{"formula": "Zr₃Os₃SiP₂", "sg": "P6̄2m", "xc": "DFT-r2SCAN", "bulk modulus B0 [GPa]": 241}
{"formula": "Pb₆La₂HfSn₂Te₁₃", "sg": "P1̄", "case": "(101̄) surface plane", "xc": "r²SCAN+rVV10", "surface energy γ [J/m²]": 0.4}